formula & system & functional & remark & result \\
\hline
α-cristobalite SiO2(101) with a single-silanol density of 4.9 nm⁻² & reaction O-Si(OEt)3* + H2O2 → O-Si(OEt)2(OOH)* + EtOH (co-reactant's ligand exchange; following O-H* + Si(OEt)4 → O-Si(OEt)3* + EtOH; the grafted Si is bonded to one O of the surface), 1.63 nm² cell & r2SCAN+rVV10 & - & ZPE correction to the activation energy relative to the adsorbed state -0.02 eV; change in zero-point energy from the separated reactants to the transition state 0.06 eV; ΔZPE of adsorption prior to reaction 0.08 eV; zero-point energy correction to the reaction energy (separated reactants to separated products) 0.01 eV \\
OH-functionalized silicon (111) with a single Si-OH bond at each outermost atom & etch step (*Si)3Si(OH) + HBr(g) → (*Si)3SiBr + H2O(g) (HBr replacing OH), 1.15 nm² cell & r2SCAN+rVV10 & the saddle covers only a later part of the step & zero-point energy correction to the barrier relative to the adsorbed reactant 0.05 eV \\
adsorbate-free GaAs(111)A in its (2×2) phase & reaction PH3(g) → PH2* + H* (dissociative adsorption; PH2 goes to the Ga atom and H to the As atom) at two bonded surface atoms (bare Ga and bare As), 1.66 nm² cell & r2SCAN+rVV10 & - & ZPE correction to the activation barrier, relative to the adsorbed state -0.11 eV; ΔE_ZPE of the TS with respect to the separated reactants -0.04 eV; zero-point vibrational energy (ZPVE) correction to the adsorption energy of the reactant before it reacts 0.07 eV; zero-point vibrational energy (ZPVE) correction to the reaction energy of the product relative to the separated reactants 0.02 eV \\
bare Pt(111) & reaction C5H5* + H* → CpH (ligand's removal by adsorbed hydrogen; following CpH → C5H5* + H*), 1.07 nm² cell & r2SCAN+rVV10 & its electronic state is in doubt & ΔZPE‡ -0.07 eV; ZPE correction to the reaction energy, with separated products as the final state 0.06 eV \\